* 4H-zinc(II) selenide: DFT-r2SCAN n (E ⊥ c) 2.518, index of refraction for c-polarized light 2.526; vs observed: ZnSe (F-43m): refractive index = 2.4 (infrared), refractive index = 2.44 (at 2300 nm)
* KAl2(PO4)2F·4H2O (Pba2): DFT-r2SCAN n (E ∥ a) 1.541, refractive index for light polarized along the b axis 1.545, index of refraction for c-polarized light 1.533; vs observed: refractive index = 1.528 (orthorhombic, at 589 nm, least principal value)
* GaLiSiO₄ (Pna2₁, No. 33): DFT-r2SCAN n (E ∥ a) 1.634, refractive index for light polarized along the b axis 1.607, index of refraction for c-polarized light 1.631
* Nb2MoO8 (P1): DFT-r2SCAN RI for light linearly polarised in the direction θ = 83° (from z), φ = 56° (from x) 2.124, RI for light linearly polarised in the direction θ = 84° (from z), φ = 147° (from x) 2.186, RI for light linearly polarised in the direction θ = 9° (from z), φ = −81° (from x) 2.310
* TiZr₂Pb₃O₉ (Cm, No. 8): DFT-r2SCAN RI for light linearly polarised in the direction θ = 31° (from z), φ = 180° (from x) 2.345, refractive index for light polarized along the b axis 2.410, RI for light linearly polarised in the direction θ = 59° (from z), φ = 0° (from x) 2.416
* WMg₂CaN₄ (Pmn2₁, No. 31): DFT-r2SCAN n (E ∥ a) 2.163, refractive index for light polarized along the b axis 2.123, index of refraction for c-polarized light 2.178
* CaMg3Si4O12 (C2): DFT-r2SCAN RI for light linearly polarised in the direction θ = 72° (from z), φ = 180° (from x) 1.658, refractive index for light polarized along the b axis 1.664, RI for light linearly polarised in the direction θ = 18° (from z), φ = 0° (from x) 1.683
* thallium(I) molybdate (C2, No. 5): DFT-r2SCAN refractive index for light polarized along the b axis 2.040, RI for light linearly polarised in the direction θ = 16° (from z), φ = 180° (from x) 2.045, RI for light linearly polarised in the direction θ = 74° (from z), φ = 0° (from x) 2.103
* Au₂AgPS₄ (I222, No. 23): DFT-r2SCAN n (E ∥ a) 2.751, refractive index for light polarized along the b axis 2.729, index of refraction for c-polarized light 2.348
* ZnGaAlTe2Se2 (P1): DFT-r2SCAN RI for light linearly polarised in the direction θ = 83° (from z), φ = 178° (from x) 2.657, RI for light linearly polarised in the direction θ = 61° (from z), φ = 84° (from x) 2.677, RI for light linearly polarised in the direction θ = 30° (from z), φ = −80° (from x) 2.746
* Mo₂WSe₄S₂ (P3m1, No. 156): DFT-r2SCAN n (E ⊥ c) 3.828, index of refraction for c-polarized light 2.331
* TiAl₂MgO₆ (R3, No. 146): DFT-r2SCAN n (E ⊥ c) 1.992, index of refraction for c-polarized light 1.921
* BeZnGe2As4 (I-4): DFT-r2SCAN n (E ⊥ c) 3.474, index of refraction for c-polarized light 3.507
* Al₂MgSe₄ (I-42m, No. 121): r2SCAN and r2SCAN+rVV10 n (E ⊥ c) 2.262, index of refraction for c-polarized light 2.189
* C₅H₄MgN₂O₅ (P2₁, No. 4): DFT-r2SCAN refractive index for light polarized along the b axis 1.500, RI for light linearly polarised in the direction θ = 17° (from z), φ = 0° (from x) 1.663, RI for light linearly polarised in the direction θ = 73° (from z), φ = 180° (from x) 1.760
* Li₂VO₆P (Pna2₁, No. 33): DFT-r2SCAN n (E ∥ a) 1.757, refractive index for light polarized along the b axis 1.822, index of refraction for c-polarized light 1.833
* ferroelectric barium monoaluminate: DFT-r2SCAN n (E ⊥ c) 1.691, index of refraction for c-polarized light 1.692
* Ba5OS4 (I4): DFT-r2SCAN n (E ⊥ c) 2.088, index of refraction for c-polarized light 2.094
* Cu2CrS4 (I-42m): r2SCAN and r2SCAN+rVV10 n (E ⊥ c) 3.164, index of refraction for c-polarized light 2.629
* Pb₃Mg₃TeO₁₄P₂ (P321, No. 150): DFT-r2SCAN n (E ⊥ c) 1.863, index of refraction for c-polarized light 1.818
* GaSiAsSe (P3m1, No. 156): r2SCAN and r2SCAN+rVV10 n (E ⊥ c) 3.010, index of refraction for c-polarized light 2.521
* SnCuEr₃S₇ (P6₃, No. 173): DFT-r2SCAN n (E ⊥ c) 2.676, index of refraction for c-polarized light 2.671
* melilite-type ZnSr₂Ge₂O₇: DFT-r2SCAN n (E ⊥ c) 1.748, index of refraction for c-polarized light 1.747
* Al₂CuAgTe₄ (I-4, No. 82): DFT-r2SCAN n (E ⊥ c) 2.863, index of refraction for c-polarized light 2.848